compound	space group	functional	remark	total magnetic moment per atom [Bohr magnetons per atom]
FeW17Si36	P4/mmm, #123	r²SCAN	-	0.00
TaScYb2O6	P2_1/c, #14	r²SCAN	-	0.00
OsFeSc4CsTe2	Pmm2, #25	r²SCAN	-	0.00
HgMgAs4	C2, #5	r²SCAN	-	0.00
AlMg13Te7Se7	R3, #146	HSEsol	-	0.00
Nb6O	C2/m, #12	GGA-PBEsol	-	0.00
CdMgAgTlSe4	Pc, #7	r²SCAN	-	0.00
Nb8Ba5KCsO26	Imm2, #44	r²SCAN	-	0.00
HfCu3Se4	P-43m, #215	r²SCAN	-	0.00
LuInSe2	P63/mmc	r2SCAN+rVV10	-	0.00
ZnAu2Nb5	Pmm2, #25	r²SCAN	-	0.00
Zr2GeO2S	P4/nmm, #129	r²SCAN	-	0.00
V3UCsO11	P-1, #2	r²SCAN	-	0.00
Pt6Rh2Mo	P-31m, #162	r²SCAN	-	0.00
CaMo2SiO12P2	C2/c, #15	rev-vdW-DF2	the magnetic order is undecided	0.22
Mg24OsMo7N32	Cm	r2SCANh	the magnetic order is undecided	0.03
Al3GaTe4	P3m1, #156	r2SCAN+rVV10	-	0.00
Rh7Tm4Ge6	Im-3m, #229	r²SCAN	4f moments left out	0.00
Mo2Ti3GeC4	P6_3/mmc, #194	r²SCAN	-	0.00
In8As7PS32	P-4	r2SCAN+rVV10	-	0.00
ThZn2Rb2Se3S2	Cmcm, #63	r²SCAN	-	0.00
Ga6Pt7Na4	Im-3m, #229	r²SCAN	-	0.00
LiMgScTe3	P6322	r2SCAN+rVV10	-	0.00
BaSi4O9	P-6c2	r²SCAN	-	0.00